Compound & Symmetry & Theory & Result \\
\hline
monoclinic Ag2 F8 Ga1 Pb1 & No. 10 & DFT-r2SCAN & Ag 4d orbital occupancy per atom 9.6; occupied Ag 4d band centre relative to the VBM -1.57 eV; Pb 6s orbital occupancy per atom 1.9; occupied Pb 6s band centre relative to the VBM -5.01 eV; Pb 6p orbital occupancy per atom 0.6; occupied Pb 6p band centre relative to the VBM -3.99 eV \\
orthorhombic Ag3 Ga1 Mg2 & No. 65 & DFT-r2SCAN & width of the photon-energy range with hyperbolic dispersion 0.00 eV; mean imaginary part of the interband dielectric function from 800 to 2500 nm 40 \\
orthorhombic Cu5 Ni1 Zn6 & No. 65 & DFT-r2SCAN & reflectivity (450 nm) 34 %; reflectivity (550 nm) 72 %; reflectivity (633 nm) 77 %; reflectivity (650 nm) 79 % \\
monoclinic Ag1 Br5 Pb2 & No. 15 & DFT-HSE06 & theoretical energy gap 3.01 eV \\
orthorhombic (NH4)2FeF5·H2O & No. 60 & r2SCAN+U+rVV10 & mean atoms-in-molecules (AIM) charge on N -1.19 e; mean atoms-in-molecules (AIM) charge on H 0.55 e; mean atoms-in-molecules (AIM) charge on Fe 2.12 e; mean atoms-in-molecules (AIM) charge on O -1.31 e; mean atoms-in-molecules (AIM) charge on F -0.78 e \\
orthorhombic P1 Rh1 Ta1 & No. 62 & DFT-r2SCAN & intraband plasma frequency 3.18 eV; Fermi velocity vF (rms) 3.07 ×10⁵ m/s; product of resistivity and mean free path 16.1 ×10⁻¹⁶ Ω m²; ωp,min 3.07 eV; ωp,max 3.28 eV; ρλ product along the best axis 15.0 ×10⁻¹⁶ Ω m² \\
orthorhombic P2 Pt1 Sr1 & No. 63 & DFT-r2SCAN & interband ε2 at 0.5 eV 9.6; interband ε2 at 0.75 eV 4.7; interband ε2 at 1 eV 4.6; interband ε2 at 1.25 eV 4.7; interband ε2 at 1.5 eV 8.2; interband ε2 at 2 eV 11 \\
monoclinic K1 La1 Si1 Te4 & No. 4 & r2SCAN+rVV10 & E above hull 0.0 meV/atom; cohesive energy (E_coh) 3.91 eV atom⁻¹; D_calc 4.77 g/cc; E_form (SOC) -1.047 eV atom⁻¹ \\